## HfMoS4 (space group R3m)
optB88-vdW results
volume: 20.1 Å³ per atom

## niobium phosphide (NbP) (space group I41md)
DFT (PBEsol) results
volume: 15.5 Å³ per atom

## SnPbGe4S2Te4 (space group Cm), -1.5% biaxial strain in the (001) plane
PET-OMAD-S (machine-learned potential) results
volume: 25.5 Å³ per atom

## ZrMoZn4 (space group F-43m)
HSEsol results
volume: 14.7 Å³ per atom

## Cd4SnS5 (space group I4/mmm), at 1 GPa
PET-OMAD-S (machine-learned potential) results
volume: 20.1 Å³ per atom

## Al4P3As (space group R-3m)
DFT (LDA) results
volume: 16.2 Å³ per atom

## BaAu2PbTe4 (space group I222)
r²SCAN+SOC results
volume: 35.8 Å³ per atom

## MnAu2 (space group Immm)
MACE-MPA-0 (machine-learned potential) results
volume: 17.3 Å³ per atom

## MgHg2Sn2Se5 (space group R3m)
DFT (r2SCAN) results
volume: 24.5 Å³ per atom

## VCr2Co6Al3 (space group Immm)
r²SCAN+rVV10 results
volume: 11.4 Å³ per atom

## InAlPSb (space group Pmm2), -3% biaxial strain in the (001) plane
SevenNet-l3i5+D3(BJ) (machine-learned potential) results
volume: 26.3 Å³ per atom

## Cu2Sn2As3Sb (space group C2)
BEEF-vdW results
volume: 26.7 Å³ per atom